Computed values

DFT-PBEsol gives potassium scandium molybdate (space group P-3m1, #164) (at 1.5 GPa) an atomic volume of 16.6 Å³ per atom. DFT-PBEsol predicts that LaBiRu2O6 (space group R32) (at 7.5 GPa) has an atomic volume of 11.6 Å³ per atom.